First-principles data

Q: What does GLLB-SC give for rock-salt rubidium bromide (Fm-3m)?
A: The effective mass of electrons is 0.43 mₑ.

Q: What does r2SCAN give for orthorhombic Co-Cu compound CoCu (Cmmm) (remark: doubtful: it includes the strain energy of another functional's geometry)?
A: The ΔEf is 0.15 eV per atom.

Task: estimate the PBE+U result for monoclinic SnVOF₅ (C2/m).
Answer: length of lattice vector a 9.114 angstrom, lattice parameter b 6.613 angstrom, lattice constant c 8.140 angstrom and β (conventional cell) 115.7 °

Q: What does PBE give for an isolated sheet of ZrSnSe₂Te₂ (+3% equibiaxial in-plane strain)?
A: The calculated bandgap is 0.00 eV.